{"formula": "WSSe", "sg": "Pm", "xc": "r2SCAN+D3(BJ)", "minimum first-shell coordination distance d_min of S [Å]": 2.398, "maximum distance from S to its first-shell neighbors [Å]": 2.418}
{"formula": "PbS3", "sg": "P21/m", "xc": "r2SCAN+rVV10", "minimum first-shell coordination distance d_min of S [Å]": 1.888, "maximum distance from S to its first-shell neighbors [Å]": 2.956}
{"formula": "W4Se5S3", "sg": "Cm", "xc": "r2SCAN+D3(BJ)", "minimum first-shell coordination distance d_min of S [Å]": 2.398, "maximum distance from S to its first-shell neighbors [Å]": 2.409}
{"formula": "Cd₅BeS₃Te₃", "sg": "Cm", "xc": "r2SCAN", "minimum first-shell coordination distance d_min of S [Å]": 2.102, "maximum distance from S to its first-shell neighbors [Å]": 2.581}
{"formula": "As2SSe2", "sg": "C2/m", "xc": "r2SCAN+D3(BJ)", "minimum first-shell coordination distance d_min of S [Å]": 2.304, "maximum distance from S to its first-shell neighbors [Å]": 2.553}
{"formula": "tin sulfide (Sn₆S₅)", "sg": "C2/m", "xc": "r2SCAN", "minimum first-shell coordination distance d_min of S [Å]": 2.634, "maximum distance from S to its first-shell neighbors [Å]": 3.377}
{"formula": "MoReS4", "sg": "P21/m", "xc": "r2SCAN+D3(BJ)", "minimum first-shell coordination distance d_min of S [Å]": 2.333, "maximum distance from S to its first-shell neighbors [Å]": 2.507}
{"formula": "uranium cobalt sulfide (U₂CoS₅)", "sg": "C2/c", "xc": "PBEsol", "minimum first-shell coordination distance d_min of S [Å]": 2.319, "maximum distance from S to its first-shell neighbors [Å]": 2.729}